Simulation summary

[r²SCAN] Si-I, Bi(Si)-Siᵢ associate, N↑ − N↓ equivalent to 0 μB at q = +1 and 1 μB at q = 0, higher-lying local minimum at q = +1 (remark: it has rearranged away from the named sites; this method missed its lab check): transition level above valence band (+1/0) = 0.09 eV, transition level below conduction band (+1/0) = 0.69 eV
[transition-state theory on r²SCAN+rVV10] Si₀.₅Ge₀.₅(100)-(2×1):Cl (one Cl per dimer atom), etch step (*Ge)(*Si)GeCl2 → the surface without it + GeCl2(g) (GeCl2 leaving; once the site has reacted with 1 HCl), at the Ge that starts bonded to Cl at 2.17, Cl at 2.18, Si at 2.41 and Ge at 2.45 Å, whose 2.41 Å bond breaks, whose 2.45 Å bond breaks, 1.22 nm² cell (remark: this method missed its lab check on barriers; includes the strain of a crowded layer; one random arrangement of the alloy; the products lie above the transition state): log10 of the rate constant of crossing the barrier in s⁻¹ (25 °C) = -12.1, log10 of the rate constant of crossing the barrier in s⁻¹ (250 °C) = -1.1, log10 of the rate constant of crossing the barrier in s⁻¹ (600 °C) = 4.7